Computed values

* Au2Ag6Sb (space group No. 71): BEEF-vdW volume 19.5 Å³ per atom
* Ca2ZnSb2 (space group C2/m), +2% biaxial strain in the (010) plane: DFT (r2SCAN) volume 28.2 Å³ per atom